Crystal	Symmetry	Theory	Remark	Formation enthalpy [eV/atom]	measured
SnGe5Si2	Pmm2, #25	PET-OMat-S (machine-learned potential)	-	0.05	-
BaYCu2Si2	P-3m1, #164	PET-OMat-S (machine-learned potential)	-	-0.48	-
HgCd2SSe2	Cm, #8	PBEsol	-	-0.46	-
Ga3As2Sb	P-3m1, #164	PET-OMat-S (machine-learned potential)	-	0.00	-
TiZnIn	P63/mmc, #194	r2SCAN+D3(BJ)-ATM	-	-0.18	-
ZrPdAuIn	F-43m, #216	vdW-DF-C09	doubtful: it includes the strain energy of another functional's geometry	-0.61	-
SnZnO2	P4mm, #99	r2SCAN+rVV10	-	-1.33	-
Ta6AlGa	Amm2	LDA	doubtful: it includes the strain energy of another functional's geometry	-0.13	-
BaSc2FeO6	R-3, #148	PBEsol	-	-2.61	-
PdAu6Ga	I4/mmm, #139	r2SCAN	-	-0.12	-
ScCuV2O7	C2, #5	HSE06	-	-2.50	-
InLiO2	P63/mmc, #194	r2SCAN	-	-1.86	-
Ga4BP4Sb	R3m, #160	PBEsol	-	-0.09	-
LaPt3	Pm-3m, #221	r2SCAN	-	-0.90	-
LiAgAuTaTe4	P222, #16	HSE06	doubtful: it includes the strain energy of another functional's geometry	-0.49	-
Li3Y3AgCuZn	P-6, #174	PET-OMat-S (machine-learned potential)	-	-0.16	-
La2MnIr4As3	P-4m2, #115	LDA	not the ground state; doubtful: it includes the strain energy of another functional's geometry	-0.67	-
Al4NPSb2	R3m, #160	PET-MAD-S 1.6 (machine-learned potential)	-	-0.25	-
Fe2Co7	P-31m	MACE-MPA-0 (machine-learned potential)	-	0.04	-
Mn2Co3Zn	P-3m1, #164	BLYP	doubtful: it includes the strain energy of another functional's geometry	-0.05	-
CdAl2O4	P-42m, #111	MACE-MPA-0 (machine-learned potential)	-	-2.50	CdAl2O4 (phase not stated): formation enthalpy -1919 kJ/mol (298 K)
ZrRh	Cmmm	SOGGA	-	-0.73	-
GaBr2I	C2/m, #12	optB88-vdW	doubtful: it includes the strain energy of another functional's geometry	-1.05	-
Cd3Zn2Te5	R3m	SevenNet-l3i5 (machine-learned potential)	-	-0.46	-